First-principles data

With r²SCAN+rVV10, we obtain for the tetragonal (P42/nmc) phase of Hf0.5Zr0.5O2 doped with Sb on 12.5% of cation sites, with 3.12% of the O sites vacant for charge compensation (stress-free, one quasi-random Hf14Zr14Sb4O62 cell) (remark: the tetragonal cell is distorted, and is tetragonal only on average) a mean Born effective charge on Sb atoms of 4.31 e, a mean Born effective charge on Hf atoms of 5.32 e, a mean Born effective charge on Zr atoms of 5.40 e and a mean Born effective charge on O atoms of -2.70 e.
With r²SCAN+rVV10, we obtain for Sb-doped polar orthorhombic ZrO2 (Pca2₁) with Sb on 12.5% of cation sites and charge-compensating vacancies on 3.12% of O sites (stress-free, one quasi-random Zr28Sb4O62 cell) a mean Born effective charge on Sb atoms of 4.44 e, a mean Born effective charge on Zr atoms of 5.40 e and a mean Born effective charge on O atoms of -2.73 e.